DFT results

Calculations on (SF6)(F2) [R-3] with r2SCAN+rVV10 yield a formation enthalpy of -1.5 eV atom⁻¹.

With r2SCAN, we obtain for ZnAlPS [Pmn21] a formation enthalpy of -0.9 eV atom⁻¹.